Simulation summary

formula  space group  functional  result
Ca3ThS4  P63/mmc  r2SCAN+rVV10  magnetic moment per atom 0.00 μ_B/atom
CaY2ZrO6  Ibca  hybrid DFT (HSE06)  theoretical electronic band gap 5.32 eV